{"formula": "monoclinic ordered Zr0.6Ti0.4C", "sg": "C2/m, monoclinic", "xc": "PBE", "calculated bandgap energy [eV]": 0.00}
{"formula": "tetragonal SnBi", "sg": "I-4m2, tetragonal", "case": "(100) facet, film thickness 18.6 Å", "xc": "r2SCAN", "electronic density of states near the Fermi level (within about 0.2 eV) [states/eV per atom]": 0.469}
{"formula": "NbWS2Te2", "sg": "P-6m2", "case": "P substituting for S, 25% P", "xc": "rev-vdW-DF2", "electronic density of states near the Fermi level (within about 0.4 eV) [states/eV per atom]": 0.679}
{"formula": "tetragonal Nb3B2", "sg": "P4/mbm, tetragonal", "case": "(100) facet, film thickness 12.3 Å", "xc": "LDA", "work function φ [eV]": 4.17, "lab value": "Nb3B2 (P4/mbm): work function 3.37 eV (298 K)"}
{"formula": "orthorhombic LiBiI4", "sg": "Imma, orthorhombic", "case": "(110) facet, film thickness 12.5 Å", "xc": "PBE+D3(BJ)", "IP [eV]": 6.23}
{"formula": "rhombohedral ordered AlP0.5As0.5", "sg": "R3m, rhombohedral", "case": "(11-20) facet, film thickness 5.9 Å", "xc": "r2SCAN", "remark": "doubtful: it includes the strain energy of another functional's geometry", "surface energy [J m⁻²]": 1.00}
{"formula": "monoclinic ordered YSc0.5In0.5N2", "sg": "Cm, monoclinic", "case": "Ba_Y (site 2 of 2), 12.5% Ba doping", "xc": "PBEsol", "remark": "doubtful: the moment doesn't fit the electron count, so bands are partly filled on this k-mesh", "total magnetic moment per cell [μB]": 0.860, "maximum site-projected spin moment [μB]": 0.139}
{"formula": "orthorhombic FePt2Ni", "sg": "Pmmm, orthorhombic", "xc": "PBEsol", "formation enthalpy [eV/atom]": -0.18}